DFT results

gold germanide (AuGe$_{2}$), film with its surfaces parallel to the (311) planes, about 8 Å thick, with In for the outermost Ge | PBE | workfunction: 4.07 eV
TiPN3 (space group Amm2), neutral N vacancy (next to 2 P), 30-atom cell | TPSS | calculated widest DOS gap near the Fermi level E$_{F}$: 0.277 eV | calculated gap between the highest occupied and lowest unoccupied levels: 0.000 eV